Simulation summary

With r²SCAN, we obtain for ZnSnO2 (P4mm) (remark: doubtful: it includes the strain energy of another functional's geometry) an E_f of -1.29 eV per atom.
Calculations on InAl2AsBi2 (Cm) with SCAN (remark: doubtful: it includes the strain energy of another functional's geometry) yield an E_f of -0.14 eV per atom.
Calculations on La2YAlO6 (P-6m2) with GGA-PBE yield an E_f of -3.30 eV per atom.
With PET-OMAD-S (machine-learned potential), we obtain for In8PAs7 (Pm) an E_f of -0.20 eV per atom.
With PW91, we obtain for Li16Sb2N8O (R-3) (remark: doubtful: it includes the strain energy of another functional's geometry) an E_f of -0.60 eV per atom.
Calculations on Sr2GaTaN4 (P4mm) with vdW-DF-C09 (remark: doubtful: it includes the strain energy of another functional's geometry) yield an E_f of -1.28 eV per atom.
With PET-OMAD-S (machine-learned potential), we obtain for BiNb2SbS4 (P-3m1) an E_f of -0.92 eV per atom.
With GGA-PBEsol, we obtain for SbAgSn2Al2 (P-6m2) (remark: doubtful: it includes the strain energy of another functional's geometry) an E_f of 0.15 eV per atom.